DFT results

Crystal, Symmetry, System, Functional, Remark, Result
baddeleyite-type NbON, P21/c, -, the Bethe-Salpeter equation for an X-ray absorption spectrum (on r2SCAN's bands), -, cross-section at the first peak of the N K edge by the Bethe-Salpeter equation 2.15 Mb
HfZr2C2, C2/c, -, r2SCAN meta-GGA, -, shear modulus 116.8 GPa; Young's modulus 285 GPa
Mg3SeS2, Cc, (13-3) surface, r2SCAN+rVV10, -, surface energy 0.72 J/m²
Sc2Pd3Si2, Pbam, -, r2SCAN meta-GGA, -, energy of formation -0.98 eV per atom
K4ZnBi2, C222_1, -, "MPB, on r2SCAN+rVV10 with the gap of HSE06", the shortest wavelength that was tried, shortest wavelength at which a waveguide's dispersion is anomalous 1411 nm
BaAl2Te4(1 0 0), P4/nbm, -, r2SCAN+rVV10, -, surface energy 0.32 J/m²
Bi3In3Se8, R-3m, -, r2SCAN+rVV10, -, mean ε2 of the transitions between bands from 800 to 2500 nm 3.2; mean absorption of a small sphere in water from 700 to 1350 nm 4.2 μm² per μm³; mean absorption of a small sphere in water from 400 to 700 nm 7.3 μm² per μm³
Pd2InSe3, P-3m1, -, r2SCAN meta-GGA, -, volume 21.2 Å³ per atom
SbAsSe3(1 0 3), Pnma, -, r2SCAN+rVV10, -, surface energy 0.28 J/m²
ZrN, P63/mmc, (10-10) surface, r2SCAN meta-GGA, -, surface energy 2.09 J/m²
CaSn2O3, Pnma, -, HSE06 hybrid DFT, -, theoretical band gap 2.11 eV
Sc5TeSe5(1 0 1), C2/m, -, r2SCAN meta-GGA, -, work function 3.43 eV